cubic GeRu(110) slab (Pm-3m), 12.9 Å thick by PBE -> work function Φ 4.8 eV
orthorhombic cobalt monophosphide(001) slab (Pnma), 5.5 Å thick by PBEsol -> work function Φ 5.3 eV
Co3Ge2 (P-6m2), (11-20) surface, 7.9 Å film by r2SCAN+rVV10 (remark: doubtful) -> work function Φ 4.8 eV
hafnium oxide, film, in (100) orientation,, t ≈ 7 Å, outermost O atoms replaced with Se by PBE (remark: doubtful) -> work function Φ 3.8 eV
indium, film, in (001) orientation,, t ≈ 11 Å, outermost In atoms replaced with Ag by PBEsol -> work function Φ 4.3 eV
orthorhombic ordered RuP0.5Sb0.5(100) slab (Pmn2_1), 9.4 Å thick by r2SCAN -> work function Φ 4.8 eV
orthorhombic NiPtSi2(010) slab (Pmn2_1), 10.7 Å thick by PBE -> work function Φ 4.8 eV
SiAl2 (P-3m1), (10-10) surface, 17.2 Å film by PW91 -> work function Φ 4.2 eV
Hf4N3 (I4/mmm), (100) surface, 4.5 Å film by PBEsol -> work function Φ 2.7 eV
hexagonal titanium monosulfide(11-20) slab (P-6m2), 11.2 Å thick by PBE -> work function Φ 3.5 eV
orthorhombic HfO4W(010) slab (Pmmm), 10.3 Å thick by r2SCAN -> work function Φ 5.6 eV
hexagonal CdPb(11-20) slab (P-6m2), 10.2 Å thick by PW91 -> work function Φ 3.5 eV